Simulation summary

formula, symmetry, system, functional, one-dimensional root-mean-square displacement of zirconium at 298 K from r2SCAN [Å]
cubic Sc3ZrN4, "Pm-3m, no. 221", element: Zr, "r²SCAN, harmonic", 0.05